compound	space group	case	theory	result
Ti-Ni compound Ti2Ni	No. 139	(213) face, spin-restricted	DFT (r2SCAN)	work function Φ 3.7 eV
mercury beryllium telluride (HgBeTe2)	No. 122	carriers: electrons	a model fitted to full electron-phonon transport (PBEsol, on bands fitted to HSE06's, with spin-orbit coupling)	n-type PF_max (averaged over directions, model fitted to full electron-phonon matrix elements) 13 μW/(cm K²)